Calculated properties

- KAgB2H8 (P3m1): rSCAN theoretical electronic band gap 3.49 eV